First-principles data

With ωB97M-V/SMD//B3LYP-D4, we obtain for the Si-N cleavage reaction in silicon nitride wet etching by aqueous NH₂O⁻ (model cluster Si(NHSiH₃)₂F-NHSiH₃) (1 M etchant, 3 more waters treated explicitly, associative channel) (remark: this method missed its lab check; the change with temperature is unreliable; ωB97M-V's Si-N barriers are far below those from measured etch rates) a Gibbs energy barrier at 80 °C (largest rise from the reactants or any minimum reached first) of 58.9 kJ/mol and a log10 of the Eyring rate per bond in s⁻¹ (80 °C, 1 mol/L of etchant) of 4.2.
With ωB97M-V/SMD//B3LYP-D4, we obtain for the aqueous-phase reaction of H2O with Ge(GeH₃)F₂-GeH₃ (Ge cluster model) that breaks the Ge-Ge bond (in neat water with 3 additional explicit waters, direct route without adduct formation) (remark: this method missed its lab check; the change with temperature is unreliable; ωB97M-V's barriers for Ge and SiGe are far above those from measured etch rates) a Gibbs energy barrier at 80 °C (largest rise from the reactants or any minimum reached first) of 152.9 kJ/mol, a log10 of the Eyring rate per bond in s⁻¹ (80 °C, in pure water) of -9.7, a Gibbs energy barrier at 160 °C (largest rise from the reactants or any minimum reached first) of 166.5 kJ/mol and a log10 of the Eyring rate per bond in s⁻¹ (160 °C, in pure water) of -7.1.
Calculations on hydrolysis of the Ge–Si bond in the SiGe cluster model GeH₃-SiH₃ by H2O in aqueous solution (in neat water with 3 additional explicit waters, direct route without adduct formation) with ωB97M-V/SMD//B3LYP-D4 (remark: this method missed its lab check; the change with temperature is unreliable; ωB97M-V's barriers for Ge and SiGe are far above those from measured etch rates) yield a Gibbs energy barrier at 80 °C (largest rise from the reactants or any minimum reached first) of 202.9 kJ/mol, a log10 of the Eyring rate per bond in s⁻¹ (80 °C, in pure water) of -17.1, a Gibbs energy barrier at 160 °C (largest rise from the reactants or any minimum reached first) of 213.6 kJ/mol and a log10 of the Eyring rate per bond in s⁻¹ (160 °C, in pure water) of -12.8.
With ωB97M-V/SMD//B3LYP-D4, we obtain for the breaking of the Zr-O bond in a cluster model of ZrO₂, Zr(OH)₂F-OZr(OH)₃, on reaction with HF in the aqueous phase (3 additional explicit water molecules, 1 M etchant, pathway in which the metal first binds the incoming group) (remark: this method missed its lab check; the change with temperature is unreliable; another path, with a much lower barrier, may be taken instead; the metal has fewer neighbors than in many solids, so may react far more easily than its film; the metal may hold too few waters; ωB97M-V's barriers on metals are below measured ones; forms with a further bridge, which can be much lower, were left out) a Gibbs energy barrier at 80 °C (largest rise from the reactants or any minimum reached first) of 35.1 kJ/mol and a log10 of the Eyring rate per bond in s⁻¹ (80 °C, 1 mol/L of etchant) of 7.7.
Calculations on silicon–fluorine bond cleavage in SiF₃-F by NH₃ under aqueous conditions (1 M etchant, 3 more waters treated explicitly, associative channel) with ωB97M-V/SMD//B3LYP-D4 (remark: this method missed its lab check; the change with temperature is unreliable) yield a Gibbs energy barrier at 80 °C (largest rise from the reactants or any minimum reached first) of 77.4 kJ/mol and a log10 of the Eyring rate per bond in s⁻¹ (80 °C, 1 mol/L of etchant) of 1.4.
With ωB97M-V/SMD//B3LYP-D4, we obtain for ethylenediamine-assisted hydrolysis of the Si–O bond in Si(OSiH₃)₂F-OSiH₃ (SiO₂ cluster model) in aqueous solution (1 M etchant, 3 more waters treated explicitly, associative channel) (remark: this method missed its lab check; the change with temperature is unreliable) a Gibbs energy barrier at 80 °C (largest rise from the reactants or any minimum reached first) of 51.0 kJ/mol and a log10 of the Eyring rate per bond in s⁻¹ (80 °C, 1 mol/L of etchant) of 5.3.
Calculations on Si–O bond cleavage in the silicon oxynitride cluster model Si(NH₂)(OH)₂-OSiH₃ by HF in aqueous solution (1 M etchant, 3 more waters treated explicitly, associative channel) with ωB97M-V/SMD//B3LYP-D4 (remark: this method missed its lab check; the change with temperature is unreliable; probably overstates the barrier, as another protonated group would leave first) yield a Gibbs energy barrier at 80 °C (largest rise from the reactants or any minimum reached first) of 78.4 kJ/mol and a log10 of the Eyring rate per bond in s⁻¹ (80 °C, 1 mol/L of etchant) of 1.3.
With ωB97M-V/SMD//B3LYP-D4, we obtain for the aqueous cleavage of the Si-N bond of Si(NH2)2(OH)-NHSiH3 (a cluster model of silicon nitride) by H2F3⁻ (3 further explicit waters, etchant at 1 mol/L, associative path) (remark: this method missed its lab check; the change with temperature is unreliable; probably overstates the barrier, as another protonated group would leave first; ωB97M-V's Si-N barriers are far below those from measured etch rates) a Gibbs energy barrier at 80 °C (largest rise from the reactants or any minimum reached first) of 46.4 kJ/mol and a log10 of the Eyring rate per bond in s⁻¹ (80 °C, 1 mol/L of etchant) of 6.0.
Calculations on the aqueous cleavage of the Si-O bond of SiH2(OSiH3)-OSiH3 (a cluster model of hydrogen silsesquioxane) by water (3 further explicit waters, in pure water, associative path) with ωB97M-V/SMD//B3LYP-D4 (remark: this method missed its lab check; the change with temperature is unreliable) yield a Gibbs energy barrier at 80 °C (largest rise from the reactants or any minimum reached first) of 85.7 kJ/mol, a log10 of the Eyring rate per bond in s⁻¹ (80 °C, in pure water) of 0.2, a Gibbs energy barrier at 160 °C (largest rise from the reactants or any minimum reached first) of 99.8 kJ/mol and a log10 of the Eyring rate per bond in s⁻¹ (160 °C, in pure water) of 0.9.
Calculations on the reaction in which H₂O₂ in water oxidizes the gallium–arsenic bond of the GaAs model cluster GaCl₂(H₂O)-AsH₂ (extra explicit H2O: 3, etchant: 1 mol/L, reaction type: multistep oxidation) with ωB97M-V/SMD//B3LYP-D4 (remark: this method missed its lab check; the change with temperature is unreliable; B3LYP-D4 and ωB97M-V disagree, so the saddle may be misplaced; probably too high, as this functional overestimates saddles with a long O-O bond; the metal has fewer neighbors than in many solids, so may react far more easily than its film; the metal may hold too few waters; ωB97M-V's barriers on metals are below measured ones) yield a Gibbs energy barrier at 80 °C (largest rise from the reactants or any minimum reached first) of 117.1 kJ/mol and a log10 of the Eyring rate per bond in s⁻¹ (80 °C, 1 mol/L of etchant) of -4.5.
With ωB97M-V/SMD//B3LYP-D4, we obtain for the aqueous cleavage of the In-O bond of In(OH)2(H2O)-OSn(OH)3 (a cluster model of an oxide of In, Ga, Zn or Sn, such as IGZO or ITO) by HCl (route starting with metal binding of the new group, in 1 M pre-associated etchant with 3 extra explicit solvent waters) (remark: this method missed its lab check; the change with temperature is unreliable; the metal has fewer neighbors than in many solids, so may react far more easily than its film; the metal may hold too few waters; ωB97M-V's barriers on metals are below measured ones; forms with a further bridge, which can be much lower, were left out) a Gibbs energy barrier at 80 °C (largest rise from the reactants or any minimum reached first) of 49.0 kJ/mol and a log10 of the Eyring rate per bond in s⁻¹ (80 °C, 1 mol/L of preassociated etchant) of 5.6.
With ωB97M-V/SMD//B3LYP-D4, we obtain for the aqueous cleavage of the Si-O bond of Si(OSiH3)2(SiH3)-OSiH3 (a cluster model of silicon's native oxide) by HF (1 M etchant, 3 more waters treated explicitly, associative channel) (remark: this method missed its lab check; the change with temperature is unreliable) a Gibbs energy barrier at 80 °C (largest rise from the reactants or any minimum reached first) of 69.5 kJ/mol and a log10 of the Eyring rate per bond in s⁻¹ (80 °C, 1 mol/L of etchant) of 2.6.
With ωB97M-V/SMD//B3LYP-D4, we obtain for the breaking of the Ge-Si bond in a cluster model of SiGe, GeH₂(OH)-SiH₃, on reaction with OH⁻ in the aqueous phase (1 M etchant, 3 more waters treated explicitly, associative channel) (remark: this method missed its lab check; the change with temperature is unreliable; ωB97M-V's barriers for Ge and SiGe are far above those from measured etch rates) a Gibbs energy barrier at 80 °C (largest rise from the reactants or any minimum reached first) of 96.5 kJ/mol and a log10 of the Eyring rate per bond in s⁻¹ (80 °C, 1 mol/L of etchant) of -1.4.
Calculations on the reaction of H₂O₂ with SiF₂-Si in aqueous solution (Si-Si bond oxidation, (100)-like edge of a Si10 cage cluster capped with H) (extra explicit H2O: 3, etchant: 1 mol/L, reaction type: multistep oxidation) with ωB97M-V/SMD//B3LYP-D4 (remark: this method missed its lab check; the change with temperature is unreliable) yield a Gibbs energy barrier at 80 °C (largest rise from the reactants or any minimum reached first) of 69.1 kJ/mol and a log10 of the Eyring rate per bond in s⁻¹ (80 °C, 1 mol/L of etchant) of 2.6.
With ωB97M-V/SMD//B3LYP-D4, we obtain for the aqueous cleavage of the Ga-N bond of Ga(OH)2(H2O)-NH2 (a cluster model of GaN) by HCl (3 further explicit waters, etchant at 1 mol/L, its parts already together, a path on which the metal first binds the new group) (remark: this method missed its lab check; the change with temperature is unreliable; the metal has fewer neighbors than in many solids, so may react far more easily than its film; the metal may hold too few waters; ωB97M-V's barriers on metals are below measured ones) a Gibbs energy barrier at 80 °C (largest rise from the reactants or any minimum reached first) of 39.5 kJ/mol and a log10 of the Eyring rate per bond in s⁻¹ (80 °C, 1 mol/L of preassociated etchant) of 7.0.
With ωB97M-V/SMD//B3LYP-D4, we obtain for the Si-N cleavage reaction in silicon nitride wet etching by aqueous NH₂O⁻ (model cluster SiF₃-N(SiH₃)₂) (1 M etchant, 3 more waters treated explicitly, associative channel) (remark: this method missed its lab check; the change with temperature is unreliable; rough, as its top isn't a saddle; ωB97M-V's Si-N barriers are far below those from measured etch rates) a Gibbs energy barrier at 80 °C (largest rise from the reactants or any minimum reached first) of 279.6 kJ/mol and a log10 of the Eyring rate per bond in s⁻¹ (80 °C, 1 mol/L of etchant) of -28.5.